monoclinic Al1 Au2 Ca2 [C2/c] by DFT (r2SCAN) -> volume per atom 23 Å3/atom